Formula  System  Functional  Remark  log10 of the uptake rate on H-terminated Si(110) over that on SiO2 at 150 °C  log10 of the uptake rate on H-terminated Si(110) over that on SiO2 at 250 °C  log10 of the uptake rate on H-terminated Si(110) over that on SiO2 at 350 °C
Si(110) with one H on each top Si atom versus amorphous SiO2 with 4.1 OH per nm²  initial uptake of bis(cyclopentadienyl)ruthenium with no inhibitor, precursor partial pressure 10 Pa  transition-state theory on HSE06-D3(BJ)//r2SCAN+rVV10 (no better than guessing on published processes)  r2SCAN+rVV10 missed its lab check on sticking probabilities; first steps on ideal surfaces, not a film's selectivity; one patch of a glass that a learned potential made; the slab has a lower form; this approach missed its lab check on selectivity  -9.0  -7.9  -7.1